compound  symmetry  case  method  remark  formation energy [eV]
TaNb7AsP7  #3  neutral Nb vacancy defect (VNb) (site 5 of 5), pure-element reservoirs, 32-atom supercell  DFT-HSE06  doubtful: it includes the strain energy of another functional's geometry  5.4
SrNi2Al9  P6/mmm  neutral Al vacancy (2-fold site), 24-atom cell, from the pure elements  DFT-r2SCAN  -  0.9